Calculated properties

InAl5SbAs5 in P3m1, at 2 GPa by HSE06 → photon energy at which the absorption coefficient reaches 10 μm⁻¹ 3.284 eV, 589 nm reflectivity 26.93 %, refractive index at 589 nm 3.157, optical extinction coefficient at a wavelength of 589 nm 0.020, refractive index at 193 nm 1.732, optical extinction coefficient at a wavelength of 193 nm 2.838
Rb3CoH6 in Fm-3m, +2.4% biaxial strain in the (111) plane by B1WC → photon energy at which the absorption coefficient reaches 10 μm⁻¹ 5.595 eV, 589 nm reflectivity 7.939 %, refractive index at 589 nm 1.785, optical extinction coefficient at a wavelength of 589 nm 0.000, refractive index at 193 nm 2.156, optical extinction coefficient at a wavelength of 193 nm 1.427
ZnIn2S2TeSe in No. 1 by rMS-RPBEl → photon energy at which the absorption coefficient reaches 10 μm⁻¹ 2.463 eV, 589 nm reflectivity 25.93 %, refractive index at 589 nm 3.061, optical extinction coefficient at a wavelength of 589 nm 0.196, refractive index at 193 nm 1.911, optical extinction coefficient at a wavelength of 193 nm 1.940
Ba2MgSeO6 in No. 225, +2.4% (001) biaxial strain by HSE06 → photon energy at which the absorption coefficient reaches 10 μm⁻¹ 4.707 eV, 589 nm reflectivity 11.21 %, refractive index at 589 nm 2.007, optical extinction coefficient at a wavelength of 589 nm 0.000, refractive index at 193 nm 2.070, optical extinction coefficient at a wavelength of 193 nm 0.029
In3GaAl2As5P in No. 8 by PBEsol0 → photon energy at which the absorption coefficient reaches 10 μm⁻¹ 2.899 eV, 589 nm reflectivity 30.18 %, refractive index at 589 nm 3.412, optical extinction coefficient at a wavelength of 589 nm 0.284, refractive index at 193 nm 1.962, optical extinction coefficient at a wavelength of 193 nm 2.533
CaTi2O5 in P-1, on the lattice of CaGe2O5 by PBEsol → photon energy at which the absorption coefficient reaches 10 μm⁻¹ 3.417 eV, 589 nm reflectivity 18.82 %, refractive index at 589 nm 2.532, optical extinction coefficient at a wavelength of 589 nm 0.000, refractive index at 193 nm 2.088, optical extinction coefficient at a wavelength of 193 nm 1.365
Sc6TeO12 in No. 148, under 8 GPa pressure by r2SCAN → photon energy at which the absorption coefficient reaches 10 μm⁻¹ 5.345 eV, 589 nm reflectivity 12.95 %, refractive index at 589 nm 2.124, optical extinction coefficient at a wavelength of 589 nm 0.000, refractive index at 193 nm 2.783, optical extinction coefficient at a wavelength of 193 nm 0.820
Sb2TeO6 in No. 64 by PBEsol → photon energy at which the absorption coefficient reaches 10 μm⁻¹ 2.224 eV, 589 nm reflectivity 24.04 %, refractive index at 589 nm 2.879, optical extinction coefficient at a wavelength of 589 nm 0.336, refractive index at 193 nm 2.354, optical extinction coefficient at a wavelength of 193 nm 1.432
LuTaO4 in I41/amd by HSE06 → photon energy at which the absorption coefficient reaches 10 μm⁻¹ 7.065 eV, 589 nm reflectivity 9.719 %, refractive index at 589 nm 1.906, optical extinction coefficient at a wavelength of 589 nm 0.000, refractive index at 193 nm 2.374, optical extinction coefficient at a wavelength of 193 nm 0.012
Bi2TeO6 in No. 64, under 3 GPa pressure by DD-r²SCANH → photon energy at which the absorption coefficient reaches 10 μm⁻¹ 4.526 eV, 589 nm reflectivity 14.60 %, refractive index at 589 nm 2.237, optical extinction coefficient at a wavelength of 589 nm 0.000, refractive index at 193 nm 3.033, optical extinction coefficient at a wavelength of 193 nm 0.649
NiN4H6O4 in No. 12, under 6 GPa pressure by HSE06 → photon energy at which the absorption coefficient reaches 10 μm⁻¹ 3.792 eV, 589 nm reflectivity 11.30 %, refractive index at 589 nm 2.013, optical extinction coefficient at a wavelength of 589 nm 0.000, refractive index at 193 nm 1.603, optical extinction coefficient at a wavelength of 193 nm 0.774
LuAlTa2N4O2 in No. 42 by r²SCAN+rVV10 → photon energy at which the absorption coefficient reaches 10 μm⁻¹ 2.277 eV, 589 nm reflectivity 28.48 %, refractive index at 589 nm 3.237, optical extinction coefficient at a wavelength of 589 nm 0.390, refractive index at 193 nm 1.982, optical extinction coefficient at a wavelength of 193 nm 1.622